DFT results

vacancy-compensated Sc-doped HfO₂ (monoclinic, P21/c) with 12.5% Sc on cation sites and 3.12% vacancies on O sites, polar-phase (111) in-plane lattice, ε_∥ = +2%, this phase in its lowest-energy epitaxial orientation, single quasirandom Hf₂₈Sc₄O₆₂ supercell / r²SCAN+rVV10 / volume per cation site: 33.27 Å³ / mean in-plane stress (positive if tensile): -2.2 GPa